{"compound": "parallel bilayer of CdI2-type CaBr2 sliding from AbC AbC to AbC BcA stacking", "system": "sites labeled bottom to top, uppercase for anions and lowercase for cations", "method": "LDA", "remark": "not checked against measurements", "lattice constant (fixed at the monolayer value) [Å]": 4.115, "barrier to interlayer sliding from the AbC BcA stacking order [meV per unit cell]": 15.15, "sliding barrier per area (out of AbC BcA stacking) [meV/Å²]": 1.033, "energy barrier for sliding out of AbC AbC stacking [meV per unit cell]": 13.90, "peak interlayer shear stress (out of AbC BcA stacking) [MPa]": 222}
{"compound": "a bilayer of GaSe-type GaInS2 (S-In-Ga-S from the bottom) on HfSe2 sliding from AbC AbbA to AbC BccB stacking", "system": "sites lettered from the bottom, anions in capitals, strained to a common lattice", "method": "optB86b-vdW", "remark": "not checked against measurements", "lattice parameter [Å]": 3.726, "change in the electrostatic potential step (top vacuum minus bottom vacuum) [mV]": -40.1, "switchable out-of-plane polarization P_2D (half the absolute change in dipole per area) [pC/m]": 0.178}
{"compound": "a 6-layer stack of BN in Ab Bc Ca Ab Ca Bc stacking", "system": "sites lettered from the bottom, anions in capitals", "method": "LDA", "remark": "not checked against measurements", "lattice constant (fixed at the monolayer value) [Å]": 2.489, "electrostatic potential of the top vacuum region relative to the bottom one [mV]": 147.7, "2D polarization Pz (+z upward, normal to the layers) [pC/m]": 1.308}
{"compound": "antiparallel bilayer of Bi2Te3 sliding from AbCaB CbAcB to AbCaB AcBaC stacking", "system": "sites labeled bottom to top, uppercase for anions and lowercase for cations", "method": "optB86b-vdW", "remark": "not checked against measurements", "lattice constant (fixed at the monolayer value) [Å]": 4.367, "change in the electrostatic potential step (top vacuum minus bottom vacuum) [mV]": -118.7, "switchable out-of-plane polarization P_2D (half the absolute change in dipole per area) [pC/m]": 0.525, "2D stiffness coefficient C11 of a single layer [N/m]": 56.1, "2D stiffness coefficient C12 of a single layer [N/m]": 15.2}